DFT results

RPBE//r2SCAN+rVV10 gives the removal of one surface atom as Ga(g) on initially unpassivated GaAs(110) with oxygen adsorbed to an areal density of 0.7 atoms/nm² (1.35 nm² cell) (remark: not checked against measurements; a rebuilt layer, which a real surface needn't reach; an upper bound) a removal energy (at the easiest site found, with any ligands taken from the surface) of 4.30 eV. RPBE//r2SCAN+rVV10 gives the removal of one surface atom as GeI2(g) on I-adsorbed Ge(100) (θ = 3.1 I/nm², clean starting surface: p(2×2), buckled dimers) (1.28 nm² cell) (remark: not checked against measurements; an upper bound) a removal energy (at the easiest site found, with any ligands taken from the surface) of 2.28 eV.